{"formula": "BH₂OC(CF₃)(CHC(CF₃)(O))* → BHOC(CF₃)(CHC(CF₃)(O))* + H* on Ir(111)", "xc": "harmonic transition-state theory on RPBE//rev-vdW-DF2", "remark": "the path may not begin at the reactant's pose; no saddle was found on the path", "log10 of the backward rate constant in site⁻¹ s⁻¹ at 300 °C and unit coverages": 10.3, "log10 of the reactive sticking probability at 300 °C": -5.8}
{"formula": "reaction HCOOH* → HCO* + OH* on Ru(0001) precovered with 1.3 hfac per nm²", "case": "1.59 nm² cell, hfac: hexafluoroacetylacetonate", "xc": "harmonic transition-state theory on rev-vdW-DF2", "remark": "this method missed its lab check on clean surfaces' barriers", "log10 of the backward rate constant in site⁻¹ s⁻¹ at 300 °C and unit coverages": 5.4}